compound, symmetry, system, method, mean atomic volume [Å³/atom]
FrLuO₂, P6₃/mmc, -, HSE03+SOC, 18
CaFe₂Al₃, P4/mmm, -, rev-vdW-DF2, 15
SrMgAg5, I-4m2, +1.5% uniaxial strain along [001], HSE06 hybrid DFT, 21
Zr₄TiZn, P4/mmm, -, DFT-LDA, 19
fergusonite LuNbO₄, -, -, r2SCAN meta-GGA, 12
RbK2TlBr4, P2/m, +3.6% biaxial strain in the (001) plane, GGA-PBEsol, 37
ordered In₀.₅Al₀.₅BN₂, Pm, -2.25% uniaxial strain along [001], PET-MAD-S 1.6 (machine-learned potential), 9
Ga₃NPSb, P3m1, at 8 GPa, mBEEF, 18